Al₂As₂P₃Sb₃ (space group Imm2) | r2SCAN | density of states within about 0.2 eV of the Fermi level: 0.263 states/eV per atom
Ag₃CuTi₂ (space group P6̄m2), +1.5% (112̄0) biaxial strain, out-of-plane dimension fixed | TM | density of states within about 0.2 eV of the Fermi level: 0.785 states/eV per atom | energy relative to the unstrained cell: 5.804 meV/atom | mean in-plane stress, positive in tension: 4.309 GPa
Cd₄Co (space group I4/m), +2.25% (001) biaxial strain | r2SCAN (remark: doubtful) | density of states within about 0.2 eV of the Fermi level: 0.381 states/eV per atom | energy relative to the unstrained cell: -4.183 meV/atom | mean in-plane stress, positive in tension: -1.383 GPa
HfNbO₄ (space group I4̄m2) | HSE03 | density of states within about 0.2 eV of the Fermi level: 0.577 states/eV per atom
Ga₂TaTi₄V (space group I4/mmm) | LDA | density of states within about 0.2 eV of the Fermi level: 1.397 states/eV per atom | spin polarisation near the Fermi level: -9.95 % | largest spin moment on one atom: 0.604 μB
IrPtCu2 (space group P4mm) | vdW-DF3-opt1 | density of states within about 0.2 eV of the Fermi level: 1.008 states/eV per atom | mean Fermi velocity: 3.176 10⁵ m/s
GeLuTe (space group P4/nmm), at the lattice parameters of ScGeTe | LDA | density of states within about 0.2 eV of the Fermi level: 0.438 states/eV per atom
Ba2Cd2In (space group Immm) | HSEsol | density of states within about 0.2 eV of the Fermi level: 0.648 states/eV per atom
Au₂MoNi (space group P4mm) | MS-B86bl | density of states within about 0.2 eV of the Fermi level: 0.675 states/eV per atom | mean Fermi velocity: 4.145 10⁵ m/s
AsCu₂PPt₂S₄ (space group Cm), at p = 4 GPa | PBEsol | density of states within about 0.2 eV of the Fermi level: 0.065 states/eV per atom
MnTi₄ (space group I4/m), at the lattice parameters of Ti₄Mo | r2SCAN+rVV10 | density of states within about 0.2 eV of the Fermi level: 1.363 states/eV per atom
LaRu (space group Pm3̄m), at the lattice parameters of YRu | HSE06 | density of states within about 0.2 eV of the Fermi level: 0.517 states/eV per atom | mean Fermi velocity: 8.064 10⁵ m/s